Calculated properties

Task: estimate the r²SCAN result for Sr2LaAl2O7 [I4/mmm].
Answer: number of 2p electrons per oxygen atom in filled states 5.1 and occupied O 2p band center relative to the Fermi level -1.89 eV

Q: What does r²SCAN+U give for ZnCuBi2Ba2F14 [C2/c]?
A: The number of 5p electrons per barium atom in filled states is 6.0, the Ba 5p-band center vs. VBM (occupied states) is -9.64 eV, the number of 6s electrons per bismuth atom in filled states is 1.9, the Bi 6s-band center vs. VBM (occupied states) is -6.92 eV, the number of 6p electrons per bismuth atom in filled states is 1.0 and the Bi 6p-band center vs. VBM (occupied states) is -3.80 eV.

Q: What does r²SCAN give for AlGaZn [C2/m]?
A: The number of 3d electrons per zinc atom in filled states is 9.9, the occupied Zn 3d band center relative to the Fermi level is -7.86 eV, the number of 4s electrons per gallium atom in filled states is 1.3, the occupied Ga 4s band center relative to the Fermi level is -6.05 eV, the number of 4p electrons per gallium atom in filled states is 2.4 and the occupied Ga 4p band center relative to the Fermi level is -3.93 eV.

Q: What does r²SCAN give for NiRhAs4 [P21/c]?
A: The number of 3d electrons per nickel atom in filled states is 8.7, the occupied Ni 3d band center relative to the Fermi level is -2.25 eV, the number of 4d electrons per rhodium atom in filled states is 8.2, the occupied Rh 4d band center relative to the Fermi level is -2.55 eV, the number of 4s electrons per arsenic atom in filled states is 1.7 and the occupied As 4s band center relative to the Fermi level is -10.75 eV.

Q: What does r²SCAN give for FeTaAs [F-43m]?
A: The number of 4p electrons per arsenic atom in filled states is 3.7 and the As 4p-band center vs. VBM (occupied states) is -4.47 eV.

Q: What does r²SCAN give for Ta2Mo4Ga3C3 [C2/c]?
A: The number of 5d electrons per tantalum atom in filled states is 3.9, the occupied Ta 5d band center relative to the Fermi level is -3.80 eV, the number of 4d electrons per molybdenum atom in filled states is 5.2, the occupied Mo 4d band center relative to the Fermi level is -3.49 eV, the number of 4s electrons per gallium atom in filled states is 1.1 and the occupied Ga 4s band center relative to the Fermi level is -6.93 eV.

Q: What does r²SCAN give for CoBiSb [Pmn21]?
A: The number of 5s electrons per antimony atom in filled states is 1.7, the occupied Sb 5s band center relative to the Fermi level is -9.27 eV, the number of 5p electrons per antimony atom in filled states is 3.3 and the occupied Sb 5p band center relative to the Fermi level is -3.09 eV.

Task: estimate the r²SCAN result for Bi2KSbO6 [R3].
Answer: number of 5s electrons per antimony atom in filled states 0.7, Sb 5s-band center vs. VBM (occupied states) -8.00 eV, number of 5p electrons per antimony atom in filled states 1.1, Sb 5p-band center vs. VBM (occupied states) -4.72 eV, number of 2p electrons per oxygen atom in filled states 5.0 and O 2p-band center vs. VBM (occupied states) -2.65 eV

Q: What does r²SCAN give for Am(CO3)F [P-62m]?
A: The number of 6d electrons per americium atom in filled states is 1.0, the Am 6d-band center vs. VBM (occupied states) is -5.67 eV, the number of 5f electrons per americium atom in filled states is 6.2, the Am 5f-band center vs. VBM (occupied states) is -0.74 eV, the number of 2p electrons per carbon atom in filled states is 1.4 and the C 2p-band center vs. VBM (occupied states) is -7.37 eV.

Q: What does r²SCAN give for CoFe2MnP2 [Pmc2_1]?
A: The number of 3p electrons per phosphorus atom in filled states is 3.8 and the occupied P 3p band center relative to the Fermi level is -5.68 eV.

Task: estimate the r²SCAN result for Ag4Ba3Ge4 [Immm].
Answer: number of 5p electrons per barium atom in filled states 6.0, occupied Ba 5p band center relative to the Fermi level -13.56 eV, number of 4d electrons per silver atom in filled states 9.8, occupied Ag 4d band center relative to the Fermi level -4.91 eV, number of 4s electrons per germanium atom in filled states 1.6 and occupied Ge 4s band center relative to the Fermi level -8.19 eV

Task: estimate the r²SCAN result for Os4NdP12 [Im-3].
Answer: number of 5d electrons per neodymium atom in filled states 2.1, occupied Nd 5d band center relative to the Fermi level -3.88 eV, number of 5d electrons per osmium atom in filled states 7.2, occupied Os 5d band center relative to the Fermi level -2.44 eV, number of 3p electrons per phosphorus atom in filled states 3.4 and occupied P 3p band center relative to the Fermi level -3.92 eV

Task: estimate the r²SCAN result for La8Ge5Te [I-4].
Answer: number of 5d electrons per lanthanum atom in filled states 2.0, occupied La 5d band center relative to the Fermi level -2.05 eV, number of 4f electrons per lanthanum atom in filled states 0.1, occupied La 4f band center relative to the Fermi level -1.42 eV, number of 4s electrons per germanium atom in filled states 1.4 and occupied Ge 4s band center relative to the Fermi level -7.81 eV

Task: estimate the r²SCAN result for BaRh4Sn6 [I-42m].
Answer: number of 5p electrons per barium atom in filled states 5.9, occupied Ba 5p band center relative to the Fermi level -13.49 eV, number of 4d electrons per rhodium atom in filled states 8.5, occupied Rh 4d band center relative to the Fermi level -2.82 eV, number of 5s electrons per tin atom in filled states 1.5 and occupied Sn 5s band center relative to the Fermi level -7.74 eV

Q: What does r²SCAN give for La6Ru2Sn [C2/m]?
A: The number of 5s electrons per tin atom in filled states is 1.4, the occupied Sn 5s band center relative to the Fermi level is -6.97 eV, the number of 5p electrons per tin atom in filled states is 2.9 and the occupied Sn 5p band center relative to the Fermi level is -1.64 eV.

Q: What does r²SCAN+U give for RhCoBi2O6 [P2_1/c]?
A: The number of 4d electrons per rhodium atom in filled states is 7.1, the occupied Rh 4d band center relative to the Fermi level is -3.05 eV, the number of 2p electrons per oxygen atom in filled states is 5.0 and the occupied O 2p band center relative to the Fermi level is -3.80 eV.